{"formula": "trigonal copper gallium diselenide", "sg": "P3m1", "xc": "r²SCAN", "density [g/cm³]": 5.467, "mean distance to the nearest neighbour [Å]": 2.378, "lattice constant a [Å]": 3.965, "lattice constant c [Å]": 6.498, "mean distance from the Ga site to its 4 nearest neighbours [Å]": 2.482, "experimental value": "CuGaSe2 (chalcopyrite, I-42d): density = 5.56 g/cm³"}
{"formula": "TiZrPtSe6", "sg": "P312", "xc": "optB88-vdW", "remark": "without LO-TO splitting", "highest zone-center phonon frequency [cm⁻¹]": 243}
{"formula": "Cu2GaAlS4", "sg": "I-42m", "xc": "GW (G0W0@r2SCAN)", "calculated smallest direct gap [eV]": 1.833}
{"formula": "rhombohedral PtNa2I6", "sg": "R-3", "case": "+3% uniaxial strain along [11-20]", "xc": "r2SCAN+D3(BJ)", "remark": "without LO-TO splitting", "highest zone-center phonon frequency [cm⁻¹]": 177}
{"formula": "hexagonal InTaS2", "sg": "P-6m2", "case": "-1.2% uniaxial strain along [0001]", "xc": "TPSS", "volume [Å³ per atom]": 20.8}
{"formula": "Ca4BiTe2Br", "sg": "I4/mmm", "xc": "HSEsol", "calculated smallest direct gap [eV]": 1.666, "hole mass (harmonic mean over directions) [m_e]": 0.449}
{"formula": "BaSrGa4O8", "sg": "F-43m", "xc": "r²SCAN", "mean electron effective mass [electron masses]": 0.30}
{"formula": "rhombohedral BiSr2Br", "sg": "R-3m", "xc": "r2SCAN+D3(BJ)-ATM", "volume [Å³ per atom]": 37.2}
{"formula": "trigonal Cu5Be3S6Se2", "sg": "P3m1", "xc": "GGA-PBEsol", "formation energy [eV per atom]": -0.48}
{"formula": "orthorhombic NiVSi", "sg": "Imma", "case": "on the lattice of NbNiSi", "xc": "r²SCAN", "resistivity at 300 K [μΩ cm]": 63.4}
{"formula": "SrCaGa", "sg": "P4/nmm", "xc": "AM05", "volume [Å³ per atom]": 33.1}
{"formula": "tetragonal Zn6AuPdIr4", "sg": "I4/mmm", "xc": "r²SCAN", "volume [Å³ per atom]": 13.9}